Task: estimate the HSE result for Zn₃PbTe₄ (zinc lead telluride) (P-43m).
Answer: computed Eg 0.55 eV

Q: What does HISS give for Ag2HgGeTe4 (I-42m)?
A: The volume per atom is 31.9 A^3/atom.

Q: What does TM give for NaIn2GaI4 (P2/m) (-1.5% uniaxial strain along [001]) (remark: doubtful: the differences between the cells may be largely numerical noise or rounding)?
A: The E_strained − E_unstrained is 0.295 meV/atom and the uniaxial stress σ (positive in tension) is -0.220 GPa.

Q: What does PET-OMAD-S (machine-learned potential) give for HfO₂ (hafnium oxide) (P4₂/nmc) (ε_biax = -3.6% in the (001) plane, all other strains zero)?
A: The E_strained − E_unstrained is 58.54 meV/atom and the ⟨σ∥⟩ (tension positive) is -26.19 GPa.

Task: estimate the G0W0+BSE result for In2GaF5 (I4mm) (+2% uniaxial strain along [110], other dimensions held).
Answer: index of refraction n at a wavelength of 589 nm accounting for electron-hole attraction 1.874

Task: estimate the GGA-PBEsol result for YNb3Al8 (R3m).
Answer: formation energy -0.31 eV/atom

Task: estimate the HSE result for Cd2HgMgSe4 (Pmm2).
Answer: frequency of the lowest Γ-point optical mode (negative values denote imaginary frequencies) 29.50 cm^-1

Task: estimate the r²SCAN+D3(BJ) result for SbClBr₂ (P1).
Answer: crystallographic density Dx 3.786 g cm⁻³, average nearest-neighbor distance ⟨dNN⟩ 2.496 angstrom, lattice parameter a 6.379 angstrom, b 7.148 angstrom, lattice parameter c 7.452 angstrom and Sb-site bond length averaged over the 6 nearest neighbours 2.883 angstrom

Task: estimate the r²SCAN result for Y₂Rh₃Al intermetallic (R-3m).
Answer: phonon-limited basal-plane resistivity at 300 K 29.20 μΩ·cm, phonon resistivity ρph parallel to c at T = 300 K 12.07 μΩ·cm, dimensionless electron–phonon coupling λel-ph 0.290 and electron mean free path λ (300 K) 8.525 nm

Q: What does r²SCAN+SOC give for Cu4ZnGe2 (P4/mmm)?
A: The electronic density of states near the Fermi level (within about 0.2 eV) is 0.248 states/eV per atom.

Task: estimate the SCAN result for KSrI₃ (potassium strontium iodide) (Cmcm) (at a pressure of 4 GPa).
Answer: computed Eg 3.85 eV

Q: What does HSE give for Al₄NP₂As (Pm)?
A: The computed Eg is 0.49 eV.

Task: estimate the GGA-PBEsol result for YTiAl₄ intermetallic (F-43m).
Answer: formation energy -0.40 eV/atom

Q: What does evGW0@r²SCAN give for GaBNP (Pmc2₁) (ε_[100] = -2.4%, uniaxial)?
A: The computed Eg is 1.40 eV.

Q: What does r²SCAN give for CaPtN (P42/mmc) (+3% biaxial strain in the (110) plane)?
A: The frequency of the lowest Γ-point optical mode (negative values denote imaginary frequencies) is 52.08 cm^-1.

Q: What does SCAN+rVV10 give for Cs₂Ga₂As₂O (C2/m)?
A: The formation energy is -0.97 eV/atom.